Computed values

formula & symmetry & system & functional & result \\
\hline
D019 WIr3 & P63/mmc & Ru substituting for W, 1 in 6 & GGA-PBEsol & average DOS within approximately ±0.4 eV of the Fermi level 0.693 states/eV per atom \\
Zr10Ga6C & P-31m & Ti substituting for Zr (site 3 of 3), 10% Ti & BEEF-vdW & average DOS within approximately ±0.4 eV of the Fermi level 0.857 states/eV per atom \\
Sr$_2$Ag$_2$Zn intermetallic & C2/m & - & HISS & average DOS within approximately ±0.4 eV of the Fermi level 0.465 states/eV per atom \\
ScZnGaAl intermetallic & Pmmm & hafnium incorporated on the scandium sublattice, substitution level 1/8 & BEEF-vdW & average DOS within approximately ±0.4 eV of the Fermi level 0.314 states/eV per atom \\
Ta$_5$TiC$_5$Si & Cm & oxygen incorporated on the carbon sublattice (site 4 of 5), x_O = 20% & r²SCAN & average DOS within approximately ±0.4 eV of the Fermi level 0.336 states/eV per atom \\
TaAu$_2$ intermetallic & Cmmm & - & BEEF-vdW & average DOS within approximately ±0.4 eV of the Fermi level 0.411 states/eV per atom \\
Co$_3$Pt$_2$Cu$_7$ intermetallic & P2/m & - & r2SCAN+rVV10 & average DOS within approximately ±0.4 eV of the Fermi level 0.454 states/eV per atom; degree of spin polarisation around E$_F$ -34.81 %; largest local spin magnetic moment μ$_{spin}$ 2.046 μB \\
Sc$_8$C$_3$NS$_3$ & R$\bar{3}$m & indium incorporated on the scandium sublattice (6-fold site), substitution level 1/16 & r2SCAN+SOC & average DOS within approximately ±0.4 eV of the Fermi level 0.300 states/eV per atom \\
Nb$_5$Si$_2$P & Fmmm & - & HISS & average DOS within approximately ±0.4 eV of the Fermi level 0.389 states/eV per atom \\
Al5S8 & F-43m & - & optB88-vdW & average DOS within approximately ±0.4 eV of the Fermi level 0.409 states/eV per atom \\
gold tin antimonide Au$_3$SnSb$_2$ & I4/mmm & - & LDA & average DOS within approximately ±0.4 eV of the Fermi level 0.427 states/eV per atom \\
Ca$_4$Mg intermetallic & Cc & neutral interstitial nitrogen atom, periodic cell with 30 atoms & r²SCAN & average DOS within approximately ±0.4 eV of the Fermi level 0.954 states/eV per atom \\
SnSbAs$_2$ & R3m & bismuth incorporated on the tin sublattice, x_Bi = 25% & LDA & average DOS within approximately ±0.4 eV of the Fermi level 0.369 states/eV per atom \\
LaGe5 & Immm & Sn substituting for Ge (10-fold site), 1 in 20 & LDA & average DOS within approximately ±0.4 eV of the Fermi level 0.405 states/eV per atom \\
Zr$_5$Ge$_3$O & P$\bar{3}$1m & hafnium incorporated on the zirconium sublattice (8-fold site), substitution level 1/30 & MS1 & average DOS within approximately ±0.4 eV of the Fermi level 0.413 states/eV per atom \\
tantalum cobalt silicide Ta$_4$CoSi & P4/mcc & - & HSE & average DOS within approximately ±0.4 eV of the Fermi level 0.517 states/eV per atom \\
rock-salt InP & Fm-3m & Al substituting for In, 1 in 16 & HSE & average DOS within approximately ±0.4 eV of the Fermi level 0.399 states/eV per atom \\
Rh$_3$Cu$_4$ intermetallic & I4/mmm & silver incorporated on the rhodium sublattice (next to 8 Cu and 4 Rh), x_Ag = 6.67% & r²SCAN & average DOS within approximately ±0.4 eV of the Fermi level 0.869 states/eV per atom \\
Ti$_4$AuAg intermetallic & P4/mmm & neutral gold vacancy, periodic cell with 24 atoms & WC & average DOS within approximately ±0.4 eV of the Fermi level 0.866 states/eV per atom \\
SrRh$_6$Sb$_3$As & P$\bar{6}$m2 & platinum incorporated on the rhodium sublattice (11-fold site), substitution level 1/18 & r²SCAN & average DOS within approximately ±0.4 eV of the Fermi level 0.452 states/eV per atom \\
BaPtIn$_2$ intermetallic & P2$_1$/m & - & TASK & average DOS within approximately ±0.4 eV of the Fermi level 0.383 states/eV per atom \\
CoCu$_2$Al$_4$ intermetallic & C2/m & - & GGA-PBEsol & average DOS within approximately ±0.4 eV of the Fermi level 0.554 states/eV per atom \\
ScPd$_5$In$_2$ intermetallic & I4/mmm & neutral indium vacancy, periodic cell with 32 atoms & GGA-PBEsol & average DOS within approximately ±0.4 eV of the Fermi level 0.392 states/eV per atom \\
LaYMn4Si4 & P4/mmm & - & GGA-PBEsol & average DOS within approximately ±0.4 eV of the Fermi level 0.648 states/eV per atom; degree of spin polarisation around E$_F$ -13.27 %; largest local spin magnetic moment μ$_{spin}$ 1.757 μB \\